Simulation summary

La2Cu3Au2 in C2/m; r²SCAN (remark: metallic, and in good metals electrons carry most of the heat); B/G: 3.17; longitudinal speed of sound: 3.42 km/s; transverse sound velocity: 1.61 km/s; average sound velocity: 1.82 km/s; Debye characteristic temperature: 195 K; amorphous limit of the lattice thermal conductivity: 0.48 W/m·K
Zr2InN in P63/mmc; r²SCAN; number of electrons in occupied 2p states per N atom: 4.0; N 2p-band center vs. EF (occupied states): -5.41 eV
Sc2Mn3Si5 in Ibam; r²SCAN; zz component of the Sc electric-field-gradient tensor in its principal axis system: 2.91 ×10²¹ V/m²; EFG asymmetry (Sc): 0.08; abs(CQ) for Sc: 15.5 MHz; maximum scandium nuclear quadrupole resonance (NQR) frequency: 3.32 MHz
LaYS2F2 in P4mm; HSE; theoretical lowest direct bandgap: 2.26 eV; theoretical Eg^SOC: 2.21 eV
Ba4CaNb3O12 in Im-3m; r²SCAN; Nb–O nearest-neighbor distance: 1.93 Å; Ca–O nearest-neighbor distance: 2.24 Å; Ba–O nearest-neighbor distance: 2.94 Å
Y3Ni5Al19 in Cmcm; r²SCAN; average QTAIM charge of Y: 1.47 e; average QTAIM charge of Ni: -3.82 e; average QTAIM charge of Al: 0.77 e
ScTaPt2Sn2 in Pmn21; r²SCAN; hydrostatic pressure coefficient of the energy gap: 1.6 meV/GPa; theoretical band gap volume deformation potential: -0.23 eV; theoretical dE_g^dir/d ln V: -0.69 eV; B: 147 GPa
SrIn2CrF8 in P-1; r2SCAN+U; magnetization M: 0.33 μ_B/atom
BaLaZrN3 in P21/m; r²SCAN; K0: 107 GPa
La4Ir2Pt in I-42d; r²SCAN; number of electrons in occupied 5d states per La atom: 2.1; La 5d-band center vs. EF (occupied states): -2.63 eV; number of electrons in occupied 4f states per La atom: 0.2; La 4f-band center vs. EF (occupied states): -2.30 eV; number of electrons in occupied 5d states per Ir atom: 8.1; Ir 5d-band center vs. EF (occupied states): -2.48 eV
KAgPuSe3 in Cmcm; r2SCAN+rVV10; Ag–Se nearest-neighbor distance: 2.58 Å; Pu–Se nearest-neighbor distance: 2.85 Å; K–Se nearest-neighbor distance: 3.29 Å
MoNiPt in Imm2; r²SCAN; number of electrons in occupied 4d states per Mo atom: 5.3; Mo 4d-band center vs. EF (occupied states): -3.16 eV; number of electrons in occupied 3d states per Ni atom: 8.8; Ni 3d-band center vs. EF (occupied states): -1.94 eV; number of electrons in occupied 5d states per Pt atom: 8.8; Pt 5d-band center vs. EF (occupied states): -4.46 eV
Ti5Si3N in P63/mcm; r²SCAN; zz component of the Si electric-field-gradient tensor in its principal axis system: -4.07 ×10²¹ V/m²; EFG asymmetry (Si): 0.99; zz component of the N electric-field-gradient tensor in its principal axis system: -1.52 ×10²¹ V/m²; EFG asymmetry (N): 0.00; abs(CQ) for N: 0.752 MHz; maximum nitrogen nuclear quadrupole resonance (NQR) frequency: 0.564 MHz
CrPd12Zn3 in P4/mmm; r²SCAN; E_f: -0.28 eV atom⁻¹
AgBr4Cl in P-1; r2SCAN+rVV10; average QTAIM charge of Ag: 0.55 e; average QTAIM charge of Br: -0.08 e; average QTAIM charge of Cl: -0.25 e
Sc2HfC2 in R-3m; r²SCAN; worst-axis resistivity scaling figure of merit ρ0 × λ: 135 ×10⁻¹⁶ Ω m²
CaCu6Ga6 in Immm; r²SCAN; optical dielectric constant (real part, 633 nm): -9.8; imaginary relative permittivity (2nk) at 633 nm: 27
K3BiO4 in P-1; r2SCAN shifted to the HSE06 gap; index of refraction at 589 nm for light polarized 26° from the c-axis: 1.81; real part of the refractive index at 589 nm with the electric field 7° off the a axis: 1.87; refractive index at 589 nm in a direction 39° from the b axis: 1.91
HfVO4F in C2/m; r²SCAN; B/G: 3.28; longitudinal speed of sound: 5.85 km/s; transverse sound velocity: 2.72 km/s; average sound velocity: 3.07 km/s; Debye characteristic temperature: 386 K; amorphous limit of the lattice thermal conductivity: 1.1 W/m·K
ordered Hf0.5Ti2.5C2 in C2/m; r²SCAN; average interband ε₂ between 800 and 2500 nm: 34
TlAuPaTe4 in P21/m; r2SCAN+rVV10; mean Tl Bader volume: 30.9 Å³; mean Au Bader volume: 23.8 Å³; mean Pa Bader volume: 21.9 Å³; mean Te Bader volume: 34.4 Å³
LiCr(CO3)(SO4) in P21; r2SCAN+U; C–O nearest-neighbor distance: 1.23 Å; S–O nearest-neighbor distance: 1.47 Å; Li–O nearest-neighbor distance: 1.87 Å; Cr–O nearest-neighbor distance: 1.96 Å
CuGe2Te4 in P-42m; r2SCAN+rVV10; absorption cross section per particle volume (C_abs/V) for a small sphere immersed in water, 400 to 700 nm: 12 μm²/μm³; absorption cross section per particle volume (C_abs/V) for a small sphere immersed in water, 700 to 1350 nm: 5.4 μm²/μm³
Ca3MnP3 in Imm2; HSE; theoretical band gap in one spin channel: 2.21 eV
CaCu3S3 in R-3; r²SCAN; single-crystal elastic constant C15: -7.5 GPa
NdBi3O4Br4 in Amm2; r2SCAN+rVV10; in-plane electron mass: 0.27 mₑ; electron effective mass mn* (density of states): 0.33 mₑ; conduction-band effective DOS at 300 K: 4.8e+18 cm⁻³; splitting between the lowest and second-lowest conduction bands: 1.44 eV; hole effective mass mh*: 2.1 mₑ; mh* (∥ layers): 1.6 mₑ
SrNi2In9 in P6/mmm; r²SCAN; electronic DOS at the Fermi energy: 0.41 per eV per atom
Mg5Al7O16 in P2/m; r²SCAN; magnetization M: 0.04 μ_B/atom
Ba4Sr5 in I4/mmm; r²SCAN; theoretical E_gap: 0.00 eV
Rb2Na2CeO4 in C2/m; HSE; theoretical E_gap: 3.70 eV
scheelite-type LiScF4; r²SCAN; electron mass parallel to the c-axis: 32 mₑ
C24H20N2O6 in P-1; HSE; theoretical E_gap: 3.34 eV